At the mBEEF level, the (11$\bar{2}$0) facet of InSnSb (R3m, rhombohedral) (8.5 Å film) (remark: doubtful: it includes the strain energy of another functional's geometry) shows a surface energy of 0.35 J/m². According to MACE-MPA-0 (machine-learned potential), the (100) facet of Sc$_{3}$AuO$_{6}$ (P$\bar{1}$, triclinic) (6.4 Å film) has a surface energy of 1.24 J/m².